1. TaV4Ru5 [P4/mmm]: r²SCAN computed fundamental gap including spin–orbit effects 0.00 eV
2. Cu2In2IrPdTi2 [P-4m2]: r²SCAN computed fundamental gap including spin–orbit effects 0.00 eV
3. strontium europium bismuth oxide Sr2Eu2Bi2O [I4/mmm]: r2SCAN+rVV10 computed fundamental gap including spin–orbit effects 0.00 eV
4. lithium aluminum rhodium oxide Li4AlRh3O8 [R-3m]: HSE06 computed fundamental gap including spin–orbit effects 3.36 eV
5. thallium uranium zirconium selenide Tl2UZr2Se6 [C2/m]: r2SCAN+rVV10 computed fundamental gap including spin–orbit effects 0.00 eV
6. Ti-W-Rh compound Ti2WRh9 [R3m]: r²SCAN computed fundamental gap including spin–orbit effects 0.00 eV
7. cesium silver mercury fluoride CsAg2Hg2F7 [I4/mmm]: r²SCAN computed fundamental gap including spin–orbit effects 0.00 eV
8. SrZrTe4 [Cmcm]: HSE06 computed fundamental gap including spin–orbit effects 0.00 eV